- isolated neutral Cr–In atom pair, lowest-lying electronic state obtained: scalar-relativistic r2SCAN ΔE from the lowest to the next-lowest electronic configuration found at R = 0.25 Å 0.51 eV, ΔE from the lowest to the next-lowest electronic configuration found at R = 0.3 Å 0.11 eV, ΔE from the lowest to the next-lowest electronic configuration found at R = 0.5 Å 0.08 eV, ΔE from the lowest to the next-lowest electronic configuration found at R = 0.6 Å 0.13 eV, ΔE from the lowest to the next-lowest electronic configuration found at R = 0.7 Å 0.17 eV, ΔE from the lowest to the next-lowest electronic configuration found at R = 0.8 Å 0.38 eV
- bare Mo(110) surface, Cl atom (in Cl4W; bonded to W, and to Mo of the surface; one of 2 alike) of the adsorbed product of the step WCl5 → WCl4* + Cl*, coverage 0.89 × 10¹⁴ cm⁻²: PBEsol ΔSCF on r2SCAN+rVV10 geometries (remark: not checked against measurements; the product may have lower forms) ΔBE(Cl 2p3/2) vs. Cl bonded to H in HCl(g) (adsorbate-free surface work function Φ added) -3.55 eV
- alpha-quartz GeO2 (P3121), interstitial F: r2SCAN with HSE06 band edges (remark: a lower state may be missing; the host's gap may be too narrow; the carriers probably lie mostly on the host's atoms) charge-state transition level (0/1+) referenced to the VBM 1.66 eV, charge-state transition level (0/1+) under the CBM 3.83 eV, charge-state transition level (1-/0) referenced to the VBM 2.25 eV, charge-state transition level (1-/0) under the CBM 3.23 eV
- HF-induced splitting of SiH(GeH3)2-GeH3 (SiGe model cluster) at its Si–Ge bond under aqueous conditions, adduct-free direct alternative to the lowest reaction path identified, at 1 M etchant with 3 more explicit waters: ωB97M-V/C-PCM//B3LYP-D4 (remark: this method missed its lab check; ωB97M-V's barriers for Ge and SiGe are far above those from measured etch rates) Δ‡G at 25 °C (greatest increase from the reactants or any preceding local minimum) 119.0 kJ mol⁻¹
- tetragonal (P4mm) BaTiO3(001) sandwiched between short-circuited Ag(001) electrodes, 16 cation planes thick, ending in TiO2 below and BaO above, fcc Ag strained to fit the film, abrupt single-domain model, polarized toward the top interface: r2SCAN+rVV10 (remark: not checked against measurements; carriers spilled into the film in r2SCAN+rVV10, so barriers and fields reflect a pinned band edge, not the interface) mid-film out-of-plane polarization as a fraction of the bulk value 99 %
- reaction Ru(dmbd)(CO)3* → Ru(CO)3* + dmbd* on Ru(0001) precovered with 7.5 H per nm², 1.59 nm² cell, dmbd: 2,3-dimethylbutadiene: rev-vdW-DF2 (remark: this method missed its lab check on clean surfaces' barriers; DFT didn't follow the whole path) TS energy vs. gas-phase reactant -2.15 eV
- diffusion of O within the plane of the Σ3 (112)/[1-10] symmetric tilt GB of FCC Rh: DFT (r2SCAN) (remark: this method missed its lab check) activation enthalpy of diffusion in the [1-10] direction, including any defect formation enthalpy 0.57 eV, activation enthalpy of diffusion in the [11-1] direction, including any defect formation enthalpy 1.52 eV, activation energy in the easiest direction minus the bulk value -0.96 eV, activation energy in the easiest direction minus the bulk value, plus the segregation energy -1.95 eV
- diniobium nitride (P-31m), Co substitutional on Nb (Co_Nb), element-rich limits at μ_i = μ_i(pure element) or where a vacancy formation energy reaches zero, other compounds neglected: DFT (r2SCAN) (remark: not checked against measurements) solution energy of Co under Nb-rich conditions, relative to bulk Co 2.40 eV, solution energy of Co under N-rich conditions, relative to bulk Co 0.83 eV